First-principles data

At the GGA-PBEsol level, TiN/(AlN)_9/GaN at ε = −2.4% with In in layer 4 of the channel (remark: planes in order from the GaN) shows a 2DEG sheet density of 18.3 10¹²/cm², a ⟨Φ_B⟩ of 1.93 eV, a minimum intralayer buckling δ_min of the nitride planes of 0.60 Å, a 2DEG depth z_2DEG of 7.94 Å and a sub-band splitting of 1.18 eV. According to PBE, HfN on nitride planes Al·Al·Al·Al·Al·Al·Al·Al·Al·Al·Al·Al·Al·Al on GaN at −2.4% strain, In in channel plane 2 (remark: planes in order from the GaN) has a 2DEG sheet density of 41.5 10¹²/cm², a ⟨Φ_B⟩ of 1.55 eV, a minimum intralayer buckling δ_min of the nitride planes of 0.60 Å, a 2DEG depth z_2DEG of 3.70 Å and a sub-band splitting of 1.10 eV. At the PBE level, NbN on nitride planes Al·Al·Al·Al·Al·Al·Al·Al·Al·Al on GaN at +0% strain, In in channel plane 4 (remark: planes in order from the GaN) shows a 2DEG sheet density of 28.5 10¹²/cm², a ⟨Φ_B⟩ of 1.58 eV, a minimum intralayer buckling δ_min of the nitride planes of 0.57 Å, a 2DEG depth z_2DEG of 7.80 Å and a sub-band splitting of 1.00 eV. At the PBE level, NbC on eight Al–N bilayers on GaN at a strain of −2.4%, with In incorporated in channel plane 3 (remark: planes in order from the GaN) shows a 2DEG sheet density of 11.7 10¹²/cm², a minimum intralayer buckling δ_min of the nitride planes of 0.62 Å, a 2DEG depth z_2DEG of 6.03 Å and a sub-band splitting of 1.14 eV.